[rev-vdW-DF2] solid Zr(C6H8B)(C7H7) (C6H8B has SMILES CB1C=C[CH-]C=C1, C7H7 has SMILES C1=CC=C[CH-]C=C1), 8-formula-unit primitive cell of the Pbca molecular solid: d_avg(Zr–B) = 2.664 angstrom, d_avg(Zr–C) = 2.427 angstrom, intermolecular d_min(B···H) = 2.68 angstrom, intermolecular d_min(C···H) = 2.67 angstrom, shortest nonbonded H...H distance between molecules = 2.20 angstrom, intermolecular d_min(Zr···C) = 4.27 angstrom
[r2SCAN+rVV10] α-PbO2-type TiO2 co-doped with 1 Pb on Ti sites and 2 F on O sites in 8 formula units, space group P1, fully optimized lattice, most stable atomic arrangement found (remark: not checked against measurements; the α-PbO2-type cell is partly reconstructed; functionals give different forms of the α-PbO2-type cell; the α-PbO2-type cell's phonons weren't tested): length of the shortest cell axis = 4.714 angstrom, median cell edge length = 4.987 angstrom, longest unit-cell edge = 5.716 angstrom, cell volume divided by the number of formula units = 33.58 Å3, maximum atomic displacement from ideal positions = 0.48 angstrom
[transition-state theory on r2SCAN+rVV10] amorphous HfO2 with 6.7 OH per nm², reaction O-H* + MoCl5 → O-MoCl4* + HCl at a full inhibitor layer of acetylacetone (enol) (bound by Hacac + OH* → C5H7O2* + H2O; 3.3 per nm²), less one molecule per cell,, 1.19 nm² cell, gas at 10 Pa (remark: not checked against measurements; one patch of a glass that a learned potential made; with estimated vibrations): log10 of net reaction events per site per second at 250 °C, disregarding competing reactions = 1.7, log10 of net reaction events per site per second at 400 °C, disregarding competing reactions = 1.1, log10 of net reaction events per site per second at 550 °C, disregarding competing reactions = 0.8
[r2SCAN-D4//ωB97X-D3(BJ)] gas-phase reaction e + TeO2(OH)2 → TeO2(OH)⁺ + OH⁻ + e (ion-pair formation, rearranged cation) (remark: not checked against measurements): thermochemical threshold at 0 K = 10.37 eV
[rev-vdW-DF2 with HSE06 band edges] Dy2O3 [Ia-3], S on O's site, with the pure elements as reservoirs (remark: the guest's 4f shell is frozen; not checked against measurements): formation energy (EF = Eg/2) = 4.04 eV, preferred defect charge q with the electron chemical potential at mid-gap = 0.00 e
[ωB97M-V//ωB97X-D3(BJ)] gas-phase dissociative ionization e⁻ + AsEt2 → AsEt⁺ + C2H5 + 2 e⁻ (remark: not checked against measurements): thermochemical threshold at 0 K = 10.77 eV
[GGA-PBEsol] tetragonal (P42/nmc) ZrO2 with Ba on 3.12% of the cation sites and compensating vacancies on 1.56% of the O sites, clamped to the polar phase's (001) plane at 0% biaxial strain, in its own lowest orientation, one quasi-random Zr31BaO63 cell (remark: the same calculation in r2SCAN+rVV10 missed its lab check; the tetragonal cell has distorted in this method): energy referenced to the polar Pca21 film = 27.9 meV per formula unit
[ωB97X-D3(BJ)] WO2Cl2 + Zn(C2H5)2 → WO2(C2H5)Cl + Zn(C2H5)Cl ligand-exchange transition state in the gas phase, on the S = 0 spin surface: Zn···Cl separation in the nascent bond = 3.09 angstrom, Mayer bond order of the developing zinc–chlorine bond = 0.04